DFT results

NiGaSnSiO6 (No. 146) by vdW-DF2 (remark: doubtful: the cell and its end members may not have kept one structure) → alloy formation enthalpy from the R3 parent compounds NiGaSi2O6 and NiGaSn2O6 61.80 meV per atom